Simulation summary

Q: What does r²SCAN give for orthorhombic In1 Nb1 Ti1 Zn1 (Pmmm) (remark: metallic, and in good metals electrons carry most of the heat)?
A: The bulk over shear modulus is 2.07, the longitudinal sound speed is 5.24 km/s, the transverse sound speed is 2.84 km/s, the mean sound speed is 3.17 km/s, the Debye temperature is 365 K and the minimum lattice thermal conductivity is 0.91 W/(m K).

Q: What does r²SCAN give for cubic Pd7 Rh1 (Fm-3m) (remark: metallic, and in good metals electrons carry most of the heat)?
A: The bulk over shear modulus is 2.89, the longitudinal sound speed is 4.79 km/s, the transverse sound speed is 2.33 km/s, the mean sound speed is 2.62 km/s, the Debye temperature is 317 K and the minimum lattice thermal conductivity is 0.87 W/(m K).

Q: What does r²SCAN give for monoclinic Bi3 O9 Ta1 Ti1 (P21)?
A: The bulk over shear modulus is 1.35, the longitudinal sound speed is 4.17 km/s, the transverse sound speed is 2.54 km/s, the mean sound speed is 2.81 km/s, the Debye temperature is 353 K and the minimum lattice thermal conductivity is 0.92 W/(m K).

Task: estimate the r2SCAN+U result for hexagonal Ba1 Cr9 Ga3 O19 (P63mc).
Answer: bulk over shear modulus 1.95, longitudinal sound speed 7.52 km/s, transverse sound speed 4.15 km/s, mean sound speed 4.63 km/s, Debye temperature 630 K and minimum lattice thermal conductivity 1.8 W/(m K)

Q: What does r²SCAN give for cubic O1 S3 Zn4 (P-43m)?
A: The bulk over shear modulus is 2.49, the longitudinal sound speed is 5.59 km/s, the transverse sound speed is 2.86 km/s, the mean sound speed is 3.20 km/s, the Debye temperature is 368 K and the minimum lattice thermal conductivity is 0.94 W/(m K).

Q: What does r²SCAN give for tetragonal Co1 Ga4 Ru3 (P4/mmm) (remark: metallic, and in good metals electrons carry most of the heat)?
A: The bulk over shear modulus is 2.11, the longitudinal sound speed is 5.77 km/s, the transverse sound speed is 3.11 km/s, the mean sound speed is 3.47 km/s, the Debye temperature is 438 K and the minimum lattice thermal conductivity is 1.2 W/(m K).

Q: What does r²SCAN give for orthorhombic Mo1 V1 W2 (Immm) (remark: metallic, and in good metals electrons carry most of the heat)?
A: The bulk over shear modulus is 2.23, the longitudinal sound speed is 5.62 km/s, the transverse sound speed is 2.98 km/s, the mean sound speed is 3.33 km/s, the Debye temperature is 400 K and the minimum lattice thermal conductivity is 1.1 W/(m K).

Q: What does r²SCAN give for orthorhombic K2 Ni1 P2 (Cmcm)?
A: The bulk over shear modulus is 1.72, the longitudinal sound speed is 4.22 km/s, the transverse sound speed is 2.41 km/s, the mean sound speed is 2.68 km/s, the Debye temperature is 275 K and the minimum lattice thermal conductivity is 0.60 W/(m K).